When oxygen-site bromine (BrO) in anatase O₂Ti (in the growth that favours it most, with chemical potentials relative to the elements of -1.27 eV for Br and -3.99 eV for O) is calculated with r²SCAN with HSE06 band edges + a hydrogenic model with r²SCAN's band mass (remark: not checked against measurements), the defect formation energy at the valence band maximum (q = 0) is 2.89 eV.
When a Ga atom (neighbours O at 1.85, 1.85 and 1.89 Å; H at 1.65 Å; nearest metal In at 3.33 Å; 1.65 Å from the defect) at an O vacancy holding one H (charge -1; as H on metal; the missing O was bonded to 2 In and 1 Ga; nearest metals In at 2.0 Å, In at 2.0 Å, In at 3.4 Å, In at 3.4 Å and In at 3.5 Å) in amorphous indium gallium oxide with an atomic In:Ga ratio of 3:1 is calculated with HSE06 ΔSCF on r²SCAN geometries (remark: not checked against measurements; a learned potential made the glass; metals trap two of the electrons, and in HSE06 such forms are almost never as stable as charge +1; without the cell's charged background, about 0.2 eV higher per unit of positive charge), the EB(Ga 2p) − ⟨EB(Ga 2p, defect-free film)⟩ is -0.01 eV.
When a near-interface N dangling bond with mixed back bonds (two Ga, one Al) for Si₃N₄ on polar-oriented Al₀.₂₅Ga₀.₇₅N (1.1 Å into the Al0.25Ga0.75N from interface 2, the N face, (000-1), of Al0.25Ga0.75N against Si3N4) is calculated with HSE06 hybrid DFT (remark: one site in one model; this method failed its lab check on Si and SiC), the position of the vertical 0 → -1 level above the top of the valence band of Al₀.₂₅Ga₀.₇₅N is 2.28 eV, the Franck-Condon relaxation energy in charge state -1 after the vertical transition from 0 is 0.76 eV, the position of the vertical -1 → 0 level above the top of the valence band of Al₀.₂₅Ga₀.₇₅N is 0.84 eV, the Franck-Condon relaxation energy in charge state 0 after the vertical transition from -1 is 0.68 eV and the mass-weighted distortion ΔQ (0/-1) is 1.5 amu^½ Å.
When Li on Si's site in 4H-SiC [P63mc] (4H polytype, quasi-cubic (k) Si site, neutral, 3 unpaired electrons) is calculated with DFT (PBEsol) (remark: from a small supercell, whose images affect the defect strongly), the minimum principal value of the onsite force-constant tensor Φii of the lithium atom is 3.8 eV/Å², the intermediate principal on-site spring constant k_mid of lithium is 5.2 eV/Å² and the on-site spring constant k_max of lithium in the direction of greatest stiffness is 5.3 eV/Å².
When the reaction RuCp2 → C10H9Ru* + H* (by C-H scission; RuCp2 = bis(cyclopentadienyl)ruthenium) at a full inhibitor layer of ethanol (bound by EtOH → C2H5O* + ½ H2; 4.7 per nm²), less one molecule per cell, on clean (111) surface of copper (1.48 nm² cell, gas at 10 Pa) is calculated with transition-state theory on rev-vdW-DF2//r²SCAN+rVV10 (remark: not checked against measurements; an unconfirmed saddle; assumes that the H is carried off; the inhibitors move aside, over an unknown barrier; with estimated vibrations), the log10 of the net turnover frequency in s⁻¹ at 150 °C, neglecting competing reactions is -13.7, the log10 of the net turnover frequency in s⁻¹ at 250 °C, neglecting competing reactions is -11.0 and the log10 of the net turnover frequency in s⁻¹ at 350 °C, neglecting competing reactions is -9.2.
We ran PBEsol ΔSCF on r²SCAN+rVV10 geometries on a surface W atom (bonded to 10 W, and to F of the adsorbate; 0.1 Å above the adsorbate-free surface's top heavy atom; one of 5 alike) beside reacted ClF3 (split into Cl (on W) and 3 × F (on W)) on bare W(110) (coverage 0.88 per nm²) (remark: its lab check passed, but had no case like this; other products may be lower) and found that its W 4f7/2 XPS peak position on a Fermi-referenced binding-energy scale calibrated with one measured line is 31.38 eV and its W 4f7/2 binding energy shift relative to the substrate peak is -0.01 eV.
When Zr on Si's site at the extrinsic stacking fault on (111) in Si [Fd-3m] (charge 0) is calculated with HSE06 on r²SCAN geometries (VASP) (remark: not checked against measurements; a lower structure may be missing), the segregation energy at the site closest to the fault plane (negative = bound) is -0.521 eV.
We ran PBEsol + defect scattering theory on Co on V's site in VSi2 [P6222] (remark: not checked against measurements; only the initial slope, as a whole at.% may add far less) and found that its average residual resistivity per at.% over crystal directions, dilute limit is 66.5 μΩ cm per at.%.